Within HSE06, Ca2CuZn2AsP2 (space group P6_3mc) is found to have a calculated bandgap energy of 0.91 eV.